orthorhombic ordered Sn₀.₅Si₂.₅C (space group Pmm2, #25) | GGA-PBEsol | density of states within about 0.4 eV of the Fermi level: 0.300 states/eV per atom
CuAl2-type AgIn₂, Au_Ag, 1 in 8 | r²SCAN | density of states within about 0.4 eV of the Fermi level: 0.367 states/eV per atom
rhombohedral LaYP₂ (space group R3̄m, #166), Se_P, 25% Se | HSE | density of states within about 0.4 eV of the Fermi level: 0.208 states/eV per atom
orthorhombic Ti₄N (space group Cmmm, #65) | GGA-PBEsol | density of states within about 0.4 eV of the Fermi level: 0.898 states/eV per atom
monoclinic Ca₂Ir₂RuAu (space group C2/m, #12) | GGA-PBEsol | density of states within about 0.4 eV of the Fermi level: 0.856 states/eV per atom | shear modulus (Hill average): 60.73 GPa | Young's modulus (Hill average): 161.2 GPa | Poisson's ratio (Hill average): 0.327 | longitudinal speed of sound in a polycrystal: 4.489 km/s | transverse speed of sound in a polycrystal: 2.276 km/s
monoclinic Y₃Ag₂Al₇ (space group C2/m, #12), Pb_Al (6-fold site), 1 in 21 | GGA-PBEsol | density of states within about 0.4 eV of the Fermi level: 0.350 states/eV per atom
tetragonal ordered Ca₂Cu₄Si₀.₅Ge₀.₅As₃ (space group I4̄2m, #121) | GGA-PBEsol | density of states within about 0.4 eV of the Fermi level: 0.273 states/eV per atom | highest zone-centre vibration of the computed cell: 274.8 cm⁻¹ | energy of mixing from Ca2Cu4GeAs3 and Ca2Cu4SiAs3 in the P-4m2 structure: -0.939 meV/atom
Ti4AlSnC2 (space group P-6m2), neutral Al vacancy, 32-atom cell | r²SCAN | density of states within about 0.4 eV of the Fermi level: 0.502 states/eV per atom